dried amorphous SiO2, with strained, exposed Si and 1.4 free OH per nm², C atom (bonded to H and 2 C; one of 5 alike) of intact adsorbed benzaldehyde, coverage 0.69 per nm²
functional: PBEsol ΔSCF on r²SCAN+rVV10 geometries
remark: not checked against measurements; one small patch, and a learned potential made the glass; the surface is metastable, as it has a lower form; at best metastable, as a reacted form is lower; less sure, as electrons probably drifted into a level that the hole pulls down
core-level C 1s binding-energy shift (relative to C bonded to H and 2 C in gaseous benzaldehyde, a mean over 5 such atoms): 0.40 eV